{"formula": "SiO2(0001) (α-quartz, initially bare, Si-O-Si terminated) after O → 2 F substitution at 3.5 sites/nm²", "case": "periodic surface cell, 1.44 nm² in area", "xc": "r2SCAN+rVV10", "remark": "a rebuilt layer, which a real surface needn't reach", "total number of ruptured back bonds in the cell": 14}
{"formula": "gaseous SiH3(hfac)", "case": "name: (hexafluoroacetylacetonato)silane", "xc": "ωB97M-V//ωB97X-D3(BJ)", "C 2p component of the MO emptied upon vertical ionization [%]": 56, "O 2p component of the MO emptied upon vertical ionization [%]": 35, "RMS radius of the orbital vacated by vertical ionization [Å]": 1.7}